{"compound": "orthorhombic CdGaON", "space_group": "Pca2_1, no. 29", "method": "hybrid DFT (HSE06)", "magnetic moment per atom [μB per atom]": 0.00}
{"compound": "tetragonal Nd2Mn3FeSi4", "space_group": "P-4m2, no. 115", "method": "DFT (r2SCAN)", "remark": "4f moments left out", "maximum local magnetic moment [Bohr magnetons]": 3.49, "magnetization [T]": 0.20, "magnitude of the spin polarization at the Fermi level [%]": 8, "energy change from FM to the most stable non-FM ordering [meV per magnetic atom]": -78}